LAK on r2SCAN geometries gives an O atom (bonded to 1 In, 1 Ga and 2 Zn; 1.74 Å from the defect) at an O vacancy (charge 0; the missing O was bonded to 1 Ga and 3 Zn; nearest metals Zn at 1.7 Å, Zn at 1.7 Å, Zn at 1.9 Å, Ga at 2.1 Å and Ga at 3.3 Å) in amorphous indium gallium zinc oxide with an atomic ratio of In:Ga:Zn = 1:3:6 (remark: such values missed their lab check; a learned potential made the glass) a ¹⁷O quadrupolar coupling constant C_Q of 3.01 MHz.
LAK on r2SCAN geometries predicts that an O atom (bonded to 2 In and 2 Zn; 3.49 Å from the defect) at an O vacancy (charge 0; the missing O was bonded to 1 In and 2 Zn; nearest metals Zn at 1.7 Å, In at 1.8 Å, Zn at 2.4 Å, In at 3.5 Å and In at 3.5 Å) in amorphous In-Zn oxide (In:Zn = 2:1) (remark: such values missed their lab check; a learned potential made the glass; includes a lasting rearrangement of the glass) has a ¹⁷O quadrupolar coupling constant C_Q of -1.62 MHz.
DFT-r2SCAN predicts that an O atom (of a hydroxyl; neighbours Ga at 2.02 Å (which has 5 O), Ga at 2.15 Å (5 O), In at 2.32 Å (6 O); H at 0.991 Å; 0.99 Å from the defect) at interstitial H (charge +1; as a hydroxyl; nearest metals Ga at 2.5 Å, Ga at 2.6 Å, In at 2.8 Å, Ga at 2.8 Å and Ga at 2.8 Å) in amorphous In-Ga mixed oxide with a molar In-to-Ga ratio of 1:5 (remark: such values missed their lab check; a learned potential made the glass; includes a lasting rearrangement of the glass; the sign means little, as η is near 1) has a ¹⁷O quadrupolar coupling constant C_Q of -4.11 MHz and a quadrupole asymmetry parameter η of 0.93.
r2SCAN with semicore states predicts that an O atom (bonded to 2 In and 2 Zn at 1.97 to 2.27 Å) in amorphous indium gallium zinc oxide with an atomic ratio of In:Ga:Zn = 5:1:3 (no defects, quench #6) (remark: such values missed their lab check; a learned potential made the glass) has a ¹⁷O quadrupolar coupling constant C_Q of 2.36 MHz.
DFT-r2SCAN gives an O atom (bonded to 1 In, 1 Ga and 1 Zn; 3.95 Å from the defect) at an O vacancy holding one H (charge -1; as H on metal; the missing O was bonded to 1 Ga and 2 Zn; nearest metals Zn at 1.6 Å, Ga at 1.6 Å, Zn at 2.6 Å, Zn at 2.7 Å and Zn at 3.4 Å) in amorphous indium gallium zinc oxide with an atomic ratio of In:Ga:Zn = 2:1:1 (remark: such values missed their lab check; a learned potential made the glass; it may ionize in a larger cell; metals trap two of the electrons, and in HSE06 such forms are almost never as stable as charge +1) a ¹⁷O quadrupolar coupling constant C_Q of 5.11 MHz and a quadrupole asymmetry parameter η of 0.25.
DFT-r2SCAN predicts that an O atom (bonded to 2 In and 1 Ga; 2.20 Å from the defect) at an O vacancy holding one H (charge -1; as H on metal; the missing O was bonded to 1 In and 2 Ga; nearest metals Ga at 2.0 Å, Ga at 2.2 Å, In at 2.3 Å, In at 2.8 Å and In at 3.5 Å) in amorphous In-Ga mixed oxide with a molar In-to-Ga ratio of 1:1 (remark: such values missed their lab check; a learned potential made the glass; metals trap two of the electrons, and in HSE06 such forms are almost never as stable as charge +1; includes a lasting rearrangement of the glass) has a ¹⁷O quadrupolar coupling constant C_Q of 4.63 MHz and a quadrupole asymmetry parameter η of 0.58.
r2SCAN with semicore states gives an O atom (bonded to 2 In and 1 Ga at 1.87 to 2.12 Å) in amorphous In-Ga oxide (In:Ga = 2:1) (defect-free, quenched sample 3) (remark: such values missed their lab check; a learned potential made the glass) a ¹⁷O quadrupolar coupling constant C_Q of 4.91 MHz.
DFT-r2SCAN predicts that an O atom (bonded to 3 In; to 4 In without the defect; 3.31 Å from the defect) at an O vacancy with one H 2.7 Å away (charge -1; as H on metal; the missing O was bonded to 4 In; the metals nearest to the vacant site are In at 1.9 Å, In at 2.3 Å, In at 2.6 Å, In at 2.7 Å and In at 2.8 Å) in amorphous indium gallium zinc oxide with an atomic ratio of In:Ga:Zn = 3:1:1 (remark: such values missed their lab check; a learned potential made the glass; it may ionize in a larger cell; metals trap two of the electrons, and in HSE06 such forms are almost never as stable as charge +1) has a ¹⁷O quadrupolar coupling constant C_Q of 4.04 MHz and a quadrupole asymmetry parameter η of 0.75.
LAK on r2SCAN geometries predicts that an O atom (bonded to 3 Ga; 3.77 Å from the defect) at interstitial H (charge +1; as a hydroxyl; nearest metals Ga at 2.4 Å, In at 2.8 Å, Ga at 2.8 Å, Ga at 3.0 Å and In at 3.1 Å) in amorphous indium gallium zinc oxide with an atomic ratio of In:Ga:Zn = 1:4:1 (remark: such values missed their lab check; a learned potential made the glass) has a ¹⁷O quadrupolar coupling constant C_Q of 4.67 MHz.
LAK on r2SCAN geometries gives an O atom (bonded to 1 Ga and 2 Zn at 1.82 to 2.00 Å) in amorphous Ga-Zn oxide (Ga:Zn = 1:2) (defect-free, quenched sample 7) (remark: such values missed their lab check; a learned potential made the glass) a ¹⁷O quadrupolar coupling constant C_Q of 2.20 MHz.
DFT-r2SCAN predicts that an O atom (bonded to 2 Ga and 1 Zn; 3.52 Å from the defect) at interstitial H (charge -1; as a hydroxyl; nearest metals Zn at 2.3 Å, Ga at 2.5 Å, Ga at 3.1 Å, Zn at 3.4 Å and Ga at 3.4 Å) in amorphous Ga-Zn mixed oxide with a molar Ga-to-Zn ratio of 2:1 (remark: such values missed their lab check; a learned potential made the glass; metals trap two of the electrons) has a ¹⁷O quadrupolar coupling constant C_Q of 5.43 MHz and a quadrupole asymmetry parameter η of 0.19.
LAK on r2SCAN geometries gives an O atom (bonded to 4 In; 3.40 Å from the defect) at interstitial H (charge +1; as a hydroxyl; nearest metals In at 2.5 Å, In at 2.6 Å, In at 2.6 Å, In at 3.0 Å and In at 3.4 Å) in a-In2O3 (remark: such values missed their lab check; a learned potential made the glass) a ¹⁷O quadrupolar coupling constant C_Q of 5.06 MHz.